{"compound": "bare Al(111)", "system": "ordered monolayer of the carboxylic acid C12H22O2 (R-COOH → RCOO* + ½ H2, R = undec-10-enyl), 4.15 molecules per nm², 2 per cell", "method": "rev-vdW-DF2", "remark": "this kind of calculation missed its lab check; such tilts were far too large", "average tail tilt angle from the surface normal [degrees]": 44}
{"compound": "hydroxylated wurtzite ZnO(0001), with 5.6 bridging OH per nm²", "system": "ordered monolayer of the silanetriol C4H12O3Si (O-H* + R-Si(OH)3 → O-Si(OH)2R* + H2O, R = butyl), 3.7 molecules per nm², 2 per cell", "method": "rev-vdW-DF2", "remark": "this kind of calculation missed its lab check; the polar slab has an unscreened field; such tilts were far too large; the silanes aren't cross-linked; protons moved, so the layer isn't quite the equation's product; includes a rearrangement of the surface", "average tail tilt angle from the surface normal [degrees]": 60}
{"compound": "uncoated rutile-phase SnO2(110)", "system": "ordered monolayer of the alcohol C8H18O (R-OH → RO* + H*, R = octyl, H* on a surface anion), 3.11 × 10¹⁴ molecules/cm², 2 per cell", "method": "rev-vdW-DF2", "remark": "this kind of calculation missed its lab check; sensitive to the slab's thickness; such tilts were far too large", "average tail tilt angle from the surface normal [degrees]": 59.5}
{"compound": "bare RuAl(110) surface", "system": "ordered monolayer of the thiol C6HF5S (R-SH → RS* + ½ H2, R = pentafluorophenyl), 3.99 × 10¹⁴ molecules/cm², 2 per cell", "method": "rev-vdW-DF2", "remark": "this kind of calculation missed its lab check; r2SCAN+rVV10's magnetism here may be an artefact; such tilts were far too large; a packing with broken molecules is lower, so the layer may not last", "average tail tilt angle from the surface normal [degrees]": 27.5}
{"compound": "pristine (010) surface of β-Ga2O3", "system": "ordered monolayer of the phosphonic acid C6H7O3P (R-PO(OH)2 → RPO3H* + H*, R = phenyl, H* on a surface anion), 4.37 × 10¹⁴ molecules/cm², 3 per cell", "method": "rev-vdW-DF2", "remark": "this kind of calculation missed its lab check; such tilts were far too large; protons moved, so the layer isn't quite the equation's product", "average tail tilt angle from the surface normal [degrees]": 18.7}
{"compound": "pristine (110) facet of Ta", "system": "ordered monolayer of the phosphonic acid C11H25O3P (R-PO(OH)2 → RPO3H* + ½ H2, R = undecyl), 3.72 × 10¹⁴ molecules/cm², 2 per cell", "method": "rev-vdW-DF2", "remark": "this kind of calculation missed its lab check; such tilts were far too large", "average tail tilt angle from the surface normal [degrees]": 49}
{"compound": "hydroxylated α-Al2O3(0001), with 15.3 bridging OH per nm²", "system": "ordered monolayer of the aminosilane C15H33NSi (O-H* + R-SiMe2(NMe2) → O-SiMe2R* + HNMe2, R = undec-10-enyl), 2.56 molecules per nm², 2 per cell", "method": "rev-vdW-DF2", "remark": "this kind of calculation missed its lab check; such tilts were far too large", "average tail tilt angle from the surface normal [degrees]": 53.5}
{"compound": "hydroxylated (001) surface of monoclinic HfO2, with 7.6 bridging OH per square nanometre", "system": "ordered monolayer of the silanetriol C10H7F17O3Si (O-H* + R-Si(OH)3 → O-Si(OH)2R* + H2O, R = 1H,1H,2H,2H-perfluorodecyl), 2.53 × 10¹⁴ molecules/cm², 2 per cell", "method": "rev-vdW-DF2", "remark": "this kind of calculation missed its lab check; such tilts were far too large; the silanes aren't cross-linked", "average tail tilt angle from the surface normal [degrees]": 46.5}